## hexagonal InNb$_3$S$_6$ in #193
r²SCAN results
average Bader volume per In atom: 17.5 Å^3
average Bader volume per Nb atom: 13.3 Å^3
average Bader volume per S atom: 23.8 Å^3

## rhombohedral CsTlAl$_2$Cl$_8$ in #148
r2SCAN+rVV10 results
average Bader volume per Cs atom: 37.3 Å^3
average Bader volume per Tl atom: 33.3 Å^3
average Bader volume per Al atom: 4.5 Å^3
average Bader volume per Cl atom: 35.1 Å^3

## monoclinic Al$_2$Ge$_2$O$_7$ in #12
r²SCAN results
average Bader volume per Al atom: 3.6 Å^3
average Bader volume per Ge atom: 6.7 Å^3
average Bader volume per O atom: 13.9 Å^3

## triclinic C$_{12}$H$_{19}$BiCl$_2$N$_2$ in #2
r2SCAN+rVV10 results
average Bader volume per N atom: 9.1 Å^3
average Bader volume per H atom: 6.7 Å^3
average Bader volume per C atom: 9.9 Å^3
average Bader volume per Bi atom: 22.4 Å^3
average Bader volume per Cl atom: 31.8 Å^3

## SrPbMn2Cl8 in I-4m2
r2SCAN+U+rVV10 results
average Bader volume per Sr atom: 18.4 Å^3
average Bader volume per Pb atom: 23.0 Å^3
average Bader volume per Mn atom: 14.5 Å^3
average Bader volume per Cl atom: 34.6 Å^3

## orthorhombic Rb$_2$AsH in #63
r2SCAN+rVV10 results
average Bader volume per Rb atom: 32.9 Å^3
average Bader volume per As atom: 52.7 Å^3
average Bader volume per H atom: 11.6 Å^3

## tetragonal La$_6$InSb in #123
r²SCAN results
average Bader volume per La atom: 29.2 Å^3
average Bader volume per In atom: 40.9 Å^3
average Bader volume per Sb atom: 41.0 Å^3

## monoclinic Tl$_2$USnSe$_4$ in #10
r2SCAN+rVV10 results
average Bader volume per Tl atom: 31.2 Å^3
average Bader volume per U atom: 21.4 Å^3
average Bader volume per Sn atom: 23.5 Å^3
average Bader volume per Se atom: 32.3 Å^3

## monoclinic C$_8$H$_{20}$ClCrNO$_3$ in #5
r2SCAN+rVV10 results
average Bader volume per N atom: 7.2 Å^3
average Bader volume per H atom: 5.7 Å^3
average Bader volume per Cr atom: 7.7 Å^3
average Bader volume per C atom: 8.5 Å^3
average Bader volume per O atom: 17.7 Å^3
average Bader volume per Cl atom: 31.6 Å^3

## monoclinic AgAsS$_2$ in #4
r²SCAN results
average Bader volume per Ag atom: 20.6 Å^3
average Bader volume per As atom: 18.4 Å^3
average Bader volume per S atom: 23.8 Å^3

## orthorhombic Y$_6$Co$_2$Al in #71
r²SCAN results
average Bader volume per Y atom: 20.8 Å^3
average Bader volume per Co atom: 26.9 Å^3
average Bader volume per Al atom: 42.3 Å^3

## cubic Cs$_4$Ag$_3$CaF$_{12}$ in #229
r²SCAN results
average Bader volume per Cs atom: 31.3 Å^3
average Bader volume per Ag atom: 14.6 Å^3
average Bader volume per Ca atom: 11.3 Å^3
average Bader volume per F atom: 14.4 Å^3

## TiCu2P2 in P-3m1
r²SCAN results
average Bader volume per Ti atom: 9.9 Å^3
average Bader volume per Cu atom: 11.8 Å^3
average Bader volume per P atom: 18.9 Å^3

## tetragonal Hf$_2$MnSi$_2$ in #127
r²SCAN results
average Bader volume per Hf atom: 14.5 Å^3
average Bader volume per Mn atom: 14.7 Å^3
average Bader volume per Si atom: 19.0 Å^3

## SrCa3Pt2 in Pmc21
r²SCAN results
average Bader volume per Sr atom: 21.7 Å^3
average Bader volume per Ca atom: 15.9 Å^3
average Bader volume per Pt atom: 46.7 Å^3

## triclinic C$_5$H$_9$Al$_3$FN$_2$O$_{12}$P$_3$ in #2
r2SCAN+rVV10 results
average Bader volume per N atom: 11.6 Å^3
average Bader volume per H atom: 5.8 Å^3
average Bader volume per Al atom: 3.4 Å^3
average Bader volume per C atom: 10.2 Å^3
average Bader volume per P atom: 2.7 Å^3
average Bader volume per O atom: 17.3 Å^3